{"compound": "Y2FeZnC", "space_group": "P4/mmm", "system": "+3.6% uniaxial strain along [110], other dimensions held", "method": "r²SCAN", "lowest zone-centre optic mode frequency (negative when imaginary) [cm^-1]": 49.95}
{"compound": "PbSnSe₂", "space_group": "P4/mmm", "system": "+0.8% equibiaxial strain in (001)", "method": "BEEF-vdW", "lowest zone-centre optic mode frequency (negative when imaginary) [cm^-1]": -70.51}
{"compound": "KHCl₂", "space_group": "R-3m", "method": "r²SCAN", "lowest zone-centre optic mode frequency (negative when imaginary) [cm^-1]": 84.82, "⟨ε_∞⟩": 2.063, "orientationally averaged refractive index in the long-wavelength limit": 1.437, "n_e − n_o": 0.178}
{"compound": "Li₃Au₃H₄F₂", "space_group": "Cm", "method": "GGA-PBEsol", "lowest zone-centre optic mode frequency (negative when imaginary) [cm^-1]": 54.25}
{"compound": "omega-Zr", "space_group": "P6/mmm", "method": "EAM (force field)", "lowest zone-centre optic mode frequency (negative when imaginary) [cm^-1]": -63.99}
{"compound": "LaAu₅", "space_group": "P4/mmm", "method": "GGA-PBEsol", "lowest zone-centre optic mode frequency (negative when imaginary) [cm^-1]": 48.43}
{"compound": "CdI2-type SiS₂", "method": "DFT-LDA", "lowest zone-centre optic mode frequency (negative when imaginary) [cm^-1]": 235.9}
{"compound": "Ta₂VB₄", "space_group": "Immm", "method": "r²SCAN", "lowest zone-centre optic mode frequency (negative when imaginary) [cm^-1]": 157.7}
{"compound": "V3Pb", "space_group": "Cmcm", "system": "on the lattice of Ti3Pb", "method": "GGA-PBEsol", "lowest zone-centre optic mode frequency (negative when imaginary) [cm^-1]": -143.2}
{"compound": "MnNi5", "space_group": "Cmmm", "system": "+1.12% shear strain between [100] and [010]", "method": "MEAM (force field)", "lowest zone-centre optic mode frequency (negative when imaginary) [cm^-1]": 180.9}
{"compound": "Be₂C₃", "space_group": "Pnnm", "system": "uniaxially strained by +3.6% along [010]", "method": "DFT-LDA", "lowest zone-centre optic mode frequency (negative when imaginary) [cm^-1]": 251.8, "⟨ε_∞⟩": 7.537, "orientationally averaged refractive index in the long-wavelength limit": 2.745}
{"compound": "C15 NbCo2", "space_group": "Fd-3m", "system": "+3% biaxial strain in the (001) plane, other dimensions held", "method": "HSE", "lowest zone-centre optic mode frequency (negative when imaginary) [cm^-1]": -86.40}
{"compound": "TiVC₂", "space_group": "R-3m", "method": "HSE", "lowest zone-centre optic mode frequency (negative when imaginary) [cm^-1]": 228.9}
{"compound": "Cs₂ZnF₅", "space_group": "P4/mmm", "system": "+1% equibiaxial strain in (001)", "method": "GGA-PBEsol", "lowest zone-centre optic mode frequency (negative when imaginary) [cm^-1]": 51.22}
{"compound": "BeHF", "space_group": "I212121", "system": "-2% biaxial strain in the (100) plane", "method": "GGA-PBEsol", "lowest zone-centre optic mode frequency (negative when imaginary) [cm^-1]": 128.9, "⟨ε_∞⟩": 2.205, "orientationally averaged refractive index in the long-wavelength limit": 1.485}
{"compound": "Cs₂GeF₂Cl₄", "space_group": "I4/mmm", "system": "external pressure of 3 GPa", "method": "r2SCAN+D3(BJ)", "lowest zone-centre optic mode frequency (negative when imaginary) [cm^-1]": 14.46, "⟨ε_∞⟩": 2.786, "orientationally averaged refractive index in the long-wavelength limit": 1.669, "n_e − n_o": -0.069}